Calculated properties

* Ga₄Rh₆YLa [P6/mmm, #191]: PET-OMat-S (machine-learned potential) formation energy per atom -0.78 eV atom⁻¹
* VN [F4̄3m, #216]: PET-OMat-S (machine-learned potential) formation energy per atom -0.89 eV atom⁻¹; vs observed: VN (Fm-3m): formation enthalpy -52 kcal/mol (298 K)